Computed values

crystal; space group; system; method; remark; result
AgAl; P-3m1; -; GGA-PBEsol; -; lowest zone-centre optic mode frequency (negative when imaginary) 57.40 cm⁻¹
Heusler TiCu2Al; -; under 8 GPa; PET-OMAD-S (machine-learned potential); -; "Voigt–Reuss–Hill shear modulus 60.17 GPa; polycrystalline Young's modulus (Hill) 161.2 GPa; stiffness matrix element C11 198.2 GPa; stiffness matrix element C12 152.8 GPa; stiffness matrix element C44 112.8 GPa; Hill-averaged Poisson ratio 0.340"
Cs2NaBiCl6; Fm-3m, #225; -; r2SCAN meta-GGA; -; computed minimum direct band gap 4.368 eV
ZnTeO4; P2/c; -; GGA-PBEsol; without LO-TO splitting; highest optical phonon frequency at Γ 757 cm⁻¹